First-principles data

## (010)-oriented ordered Sb2Se0.5Te2.5 surface in C2/m, 6.3 Å film
PBE results
work function: 4.83 eV